First-principles data

hydroxylated α-Al2O3(0001), with 15.3 bridging OH per nm², reaction O-HfCl3* + H2O → O-HfCl2(OH)* + HCl (co-reactant's ligand exchange; following O-H* + HfCl4 → O-HfCl3* + HCl; the grafted Hf is bonded to one O and two OH of the surface), 1.37 nm² cell by RPBE//r2SCAN+rVV10 (remark: r2SCAN+rVV10 missed its lab check on barriers) -> Ea (relative to the adsorbed state) 0.60 eV, relative energy of the transition state (zero = separated reactants) 0.27 eV, Ea,rev (from adsorbed products) 0.13 eV, overall reaction barrier, maximum energy rise from any state to a subsequent state, including product desorption 0.69 eV
Ru(Me-amd)2(CO)2 adsorbed on Al-terminated RuAl(100), Me-amd: N,N'-dimethylacetamidinate by rev-vdW-DF2 (remark: this method missed its lab check on binding energies) -> G_ads (harmonic), 10 Pa, 200 °C -0.42 eV, G_ads (harmonic), 10 Pa, 300 °C -0.05 eV, G_ads (harmonic), 10 Pa, 400 °C 0.32 eV
alpha-quartz SiO2 (P3_221, no. 154), fluorine-nitrogen pair (F_i–N_O), charge +1, spin 1/2, about C1 symmetry, nucleus: F with 1 N at 1.33 Å, part of the defect, 1.33 Å from the atom with the most spin by r2SCAN on HSE06 geometries (remark: in a test radical the isotropic part was over 25% off the all-electron value) -> isotropic part of the fluorine-19 hyperfine coupling 238 MHz, ¹⁹F axial hyperfine parameter (A∥ − a_iso)/2 331 MHz
the third transition state in the aqueous cleavage of the Y-O bond of Y(OH)2(H2O)-OSi(OH)3 (a cluster model of a silicate of Y) by H3PO4, 3 further explicit waters, etchant at 1 mol/L, a path on which the metal first binds the new group; at this point: Y-O breaks by ωB97M-V/SMD//B3LYP-D4 -> Wiberg bond order between the central Y and the leaving O 0.09, IAO partial charge of the central Y 1.51 e, IAO partial charge of the leaving oxygen atom -0.91 e
Ru_Al substitution at the (101)[010] STGB in θ-CuAl2, 1.08 solute atoms per nm² by DFT (r2SCAN) (remark: a lower structure of the clean boundary exists) -> minimum Ru-Al distance 2.41 Å, minimum Ru-Cu distance 2.57 Å, Bader charge of the Ru solute -2.85 e, extra boundary-normal displacement of the grains compared with the clean boundary (positive = expansion) 0.06 Å
InGaZnO4 in the amorphous state, Ga atom (bonded to 5 O; 3.90 Å from the defect) at an O vacancy (charge 0; the missing O was bonded to 2 Ga and 1 Zn; nearest metals Ga at 1.4 Å, Ga at 1.5 Å, Zn at 2.8 Å, In at 2.9 Å and In at 3.4 Å) by DFT (r2SCAN) (remark: such values missed their lab check; a learned potential made the glass; includes a lasting rearrangement of the glass) -> nuclear quadrupole coupling constant C_Q of ⁷¹Ga -15.9 MHz, EFG asymmetry parameter η 0.40
a single Au adatom on bare AlN(10-10) by transition-state theory on r2SCAN+rVV10 (remark: this method missed its lab check on barriers) -> hopping rate per path in the easiest direction at 25 °C 1500 s⁻¹, hopping rate per path in the easiest direction at 100 °C 110000 s⁻¹, hopping rate per path in the easiest direction at 250 °C 1.6e+07 s⁻¹, hopping rate per path in the easiest direction at 400 °C 2.6e+08 s⁻¹
PF2(ads) → PF(ads) + F(ads) on the Ru(0001) surface by RPBE//rev-vdW-DF2 (remark: not checked against measurements) -> reaction energy with each species adsorbed separately -0.06 eV
pair of neutral B and Hf atoms in vacuum, lowest electronic state found, head-on collision, by centre-of-mass energy by scalar-relativistic PBE0 (remark: not checked against measurements) -> distance of closest approach at 1000 eV 0.4117 Å, distance of closest approach at 3000 eV 0.2685 Å
Sb-doped Ge (Fd-3m, 6.8×10²⁰ cm⁻³, 1.56 at.% substitutional Sb), periodic array of neutral dopants, at the undoped r2SCAN lattice, no spin-orbit coupling, conduction band edge taken at L by HSE06 on r2SCAN geometries (remark: not checked against measurements) -> energy shift of the top of the valence band on doping, with the cores of the host atoms lined up -0.056 eV, band-unfolding weight of the VBM state 100 %, Sb contribution to the valence band maximum 2.3 %, ΔEC on doping (host-core aligned) -0.077 eV, spectral weight retained by the conduction band edge 99 %, projection of the CBM state onto Sb 1.8 %
the reaction Ni(iPr-amd)2(g) + 6 SiH2Cl2(g) → NiSi2(s) + 2 CH3CH(CH3)NC(CH3)NC(CH3)CH3(g) + 4 SiHCl3(g) + 5 H2(g), iPr-amd: N,N'-diisopropylacetamidinate by ωB97M-V with measured sublimation enthalpies and rev-vdW-DF2's formation energy of the solid (remark: this method missed its lab check) -> ΔrH(298 K) -0.93 eV
orthorhombic TaCoSi (Pnma, no. 62), r2SCAN structure, axes b < a < c by PBEsol + Boltzmann transport with a constant relaxation time (remark: the same calculation in r2SCAN missed its lab check on Hall coefficients for a constant mean free path; the mean Hall coefficient's sign depends on the scattering that is assumed) -> ordinary Hall effect (OHE) coefficient in a weak a-axis magnetic field at 295 K (negative for electrons) -40.7 ×10⁻¹⁰ m³/C, normal Hall coefficient at 295 K (low field along b, negative for n-type conduction) -0.185 ×10⁻¹⁰ m³/C, ordinary part of the weak-field Hall coefficient at 295 K for H//c (RH < 0 if electron-like) -3.32 ×10⁻¹⁰ m³/C, direction-averaged initial slope dρ_H/dB of the ordinary Hall resistivity at 295 K (negative if electron-like) -14.7 ×10⁻¹⁰ m³/C
(101)-oriented anatase-phase TiO2 with HCl adsorbed on its previously bare surface at an areal density of 5.2 nm⁻², removal of one surface atom as H2O(g), 1.16 nm² cell by RPBE//r2SCAN+rVV10 (remark: not checked against measurements; an upper bound) -> E_removal (easiest site found, any ligands from the surface) 0.74 eV
SiH2Cl* on NbSi2(10-12) (Si-terminated) with 5.2 I per nm² pre-adsorbed, 1.53 nm² cell by optB88-vdW//rev-vdW-DF2 (remark: the same calculation in rev-vdW-DF2 missed its lab check on clean surfaces) -> reaction energy to form it from the gases SiH4, HCl and H2 -1.49 eV, weakening of adsorption relative to the clean surface (positive if weaker) 0.11 eV
gaseous Ir(CO)(CNMe)⁺, cation of: carbonyl(methyl isocyanide)iridium by ωB97M-V//ωB97X-D3(BJ) (remark: a ground state's spin is unsure; the ion may have a lower form) -> spin multiplicity of the lowest electronic state 1
monoclinic (P21/c) HfO2 with Mg on 3.12% of the cation sites and compensating vacancies on 1.56% of the O sites, clamped to the polar phase's (111) plane at -2% biaxial strain, in its own lowest orientation, one quasi-random Hf31MgO63 cell by r2SCAN+rVV10 (remark: not checked against measurements; the monoclinic phase is strongly distorted) -> shortest lattice parameter of the pseudocubic cell 5.016 Å, middle pseudocubic lattice parameter 5.138 Å, max(apc, bpc, cpc) 5.331 Å